## Ga(OH)2(H2O)–NHGa(OH)2(H2O) in an aqueous environment, pre-attack state, target bond denoted by the dash
B3LYP-D4/C-PCM results
internuclear distance of the scissile Ga–N bond to the leaving group: 1.963 Å